DFT results

Formula & Symmetry & System & Method & Remark & Principal ²⁹Si hyperfine value (smallest in size) [MHz] & Principal ²⁹Si hyperfine value (middle in size) [MHz] & Principal ²⁹Si hyperfine value (largest in size) [MHz] \\
\hline
β-Si3N4 & P63/m & Si on N's site next to Si on N's site, charge -1, spin 1/2, on the N site with 3 Si at a mean 1.73 Å and the N site with 3 Si at a mean 1.73 Å, about C1 symmetry, nucleus: Si with 3 N at 1.75 to 1.81 Å and 1 Si at 2.17 Å, with the most spin & DFT-HSE06 & this charge is never the stable one; the isotropic part lacks core polarization & -65.4 & -67.3 & -122 \\
diamond cubic Si & Fd-3m & nearest-neighbor Te_{Si}–Pt_{Si} pair, charge +1, spin 1/2, about Cs symmetry, nucleus: Si with 4 Si at 2.35 to 2.37 Å, 3.88 Å from the atom with the most spin, mean of 2 alike & DFT-HSE06 & the isotropic part lacks core polarization & -28.2 & -29.5 & -43.9 \\